{"compound": "(101)-oriented MnGe2 surface", "space_group": "I4/mcm, #140", "system": "t_film = 13.2 Å", "method": "PBEsol", "calculated band gap [eV]": 0.00}
{"compound": "(10-10)-oriented CaTaN2 surface", "space_group": "R-3m, #166", "system": "t_film = 5.4 Å", "method": "r2SCAN", "surface energy [J/m²]": 2.01}
{"compound": "YbCdSn", "space_group": "P-62m", "system": "(10-10) surface, 12.9 Å film", "method": "HSE06", "remark": "doubtful", "average DOS within approximately ±0.2 eV of the Fermi level [states/eV per atom]": 0.308}
{"compound": "Heusler ScPd2Al", "space_group": "Fm-3m", "system": "(110) surface, 4.5 Å film", "method": "PBEsol", "surface energy [J/m²]": 1.37}
{"compound": "Zr3RuLiZn", "space_group": "I4/mmm, #139", "method": "LDA (VWN)", "average DOS within approximately ±0.4 eV of the Fermi level [states/eV per atom]": 0.780}
{"compound": "Ca2CdO3", "space_group": "P-3m1", "system": "(10-10) surface, 11.7 Å film", "method": "MACE-MPA-0 (machine-learned potential)", "surface energy [J/m²]": 1.75}
{"compound": "MgSc2Pt2", "space_group": "P4/mbm", "system": "neutral Sc vacancy, 30-atom cell", "method": "r2SCAN", "average DOS within approximately ±0.4 eV of the Fermi level [states/eV per atom]": 0.642}
{"compound": "K4H3F", "space_group": "I4/mmm, #139", "system": "neutral point defect V_H (site 2 of 2), vs. pure elements, 32 atoms/cell", "method": "mBEEF", "remark": "doubtful: it includes the strain energy of another functional's geometry", "ΔEf [eV]": 1.41}